Tb3Al (Pm-3m, #221) by DFT (r2SCAN) (remark: 4f moments left out; the magnetic order is undecided) → maximum local magnetic moment 0.17 μB, net magnetization 0.08 T, abs(P(E_F)) 6 %, energy advantage of parallel spin alignment over the best alternative arrangement 2 meV per magnetic atom
Mg6VO8 (Fm-3m, #225) by r²SCAN+U (remark: the magnetic order is undecided) → maximum local magnetic moment 0.80 μB, net magnetization 0.08 T, energy advantage of parallel spin alignment over the best alternative arrangement 0.0 meV per magnetic atom
Mg2Pt6B (P4/mmm, #123) by DFT (r2SCAN) → heat of formation -0.61 eV/atom
Y4Mg3Pt2 (P2/m, #10) by DFT (r2SCAN) → V/N 25.3 Å³/atom